We ran r2SCAN on the (11$\bar{2}$0) surface plane of OsScGe (space group P$\bar{6}$2m, #189) (terminated by 2 Os over 3 Ge) and found that its work function is 4.5 eV.
We ran r2SCAN+rVV10 on the (11$\bar{1}$) surface plane of Tb$_{16}$B$_{4}$Br$_{23}$ (space group C2/m, #12) (terminated by Br over Tb, 2 Br (out of 3 Br) and Tb) and found that its work function is 3.2 eV.
When the (100) surface plane of Ag$_{3}$Pt (space group Pm$\bar{3}$m, #221) (terminated by PtAg over 2 Ag) is calculated with r2SCAN, the work function is 5.0 eV.
We ran r2SCAN on the (001) surface plane of Y$_{4}$GeSi$_{3}$ (space group Pmm2, #25) (terminated by Y over Si, Si, Y, Y and Si) and found that its work function is 2.3 eV.
When the (010) surface of CaW2O6 (space group Pmn21) (ending in 2 O over Ca) is calculated with r2SCAN, the work function is 3.6 eV.
When the (111) surface plane of L21 SnMnNi$_{2}$ (terminated by a half layer of Mn over Ni) is calculated with r2SCAN, the work function is 3.8 eV.
When the (100) surface of MgTaCoIr (space group F-43m) (ending in half a plane of CoIr over MgTa) is calculated with r2SCAN, the work function is 4.2 eV.
We ran r2SCAN on the (001) surface of Ba2Ti2Fe2As4O (space group I4/mmm) (ending in half a plane of Ba over As and Ti2O) and found that its work function is 1.1 eV.
When the (0001) surface plane of Zn$_{4}$MgY$_{3}$ (space group R$\bar{3}$m, #166) (terminated by a half layer of Zn over Y) is calculated with r2SCAN, the work function is 3.2 eV.
When the (0001) surface plane of Ga$_{3}$Nb$_{2}$Hf$_{3}$ (space group P6$_{3}$/mcm, #193) (terminated by a half layer of Nb over Hf$_{3}$Ga$_{3}$) is calculated with r2SCAN, the work function is 3.6 eV.
We ran r2SCAN on the (101) surface of Ca2Ir2In (space group Immm) (ending in Ca over 2 Ir) and found that its work function is 2.5 eV.
When the (110) surface plane of Pt$_{3}$Ge (space group I4/mcm, #140) (terminated by a half layer of Pt over Pt) is calculated with r2SCAN, the work function is 5.4 eV.
When the (20$\bar{1}$) surface plane of RuSrO$_{3}$ (space group Cm, #8) (terminated by Sr over O) is calculated with r2SCAN, the work function is 2.5 eV. When RuSrO3 (Pnma) is measured, the work function is 5.3 eV.
When the (110) surface plane of Fe$_{3}$Tb$_{4}$B$_{6}$ (space group C2/m, #12) (terminated by a half layer of Tb over 2 B and Tb) is calculated with r2SCAN, the work function is 2.9 eV.
We ran r2SCAN on the (10$\bar{1}$1) surface plane of C14 Zn$_{2}$Ti (space group P6$_{3}$/mmc, #194) (terminated by Ti over TiZn) and found that its work function is 3.8 eV.
When the (001) surface of Zr3PbO (space group Cmcm) (ending in Zr over O) is calculated with r2SCAN, the work function is 3.3 eV.
When DyPd2Si2(001) (space group I4/mmm) (terminated by Dy over Si) is calculated with r2SCAN, the work function is 2.9 eV.
When the (110) surface plane of Zn$_{2}$Sr (space group Imma, #74) (terminated by Sr over Zn) is calculated with r2SCAN, the work function is 2.5 eV.
We ran r2SCAN on the (001) surface plane of AlTi$_{3}$N (space group Cmcm, #63) (terminated by Ti over N) and found that its work function is 3.8 eV.
We ran r2SCAN on the (110) surface plane of CaN$_{2}$ (space group I4/mmm, #139) (terminated by CaN$_{2}$ over CaN$_{2}$) and found that its work function is 2.1 eV.
We ran r2SCAN on the (110) surface of Ta4FeP (space group P4/mcc) (ending in Ta over FeP) and found that its work function is 3.9 eV.
When the (110) surface plane of A15 SnNb$_{3}$ (space group Pm$\bar{3}$n, #223) (terminated by Sn over Nb) is calculated with r2SCAN, the work function is 4.6 eV.
When the (100) surface of Ti6In2N (space group P4/mmm) (ending in Ti2In2 over Ti4N) is calculated with r2SCAN, the work function is 4.1 eV.
We ran r2SCAN+rVV10 on the (01-11) surface of PdTe2 (space group P-3m1) (ending in Te over Pd) and found that its work function is 4.6 eV.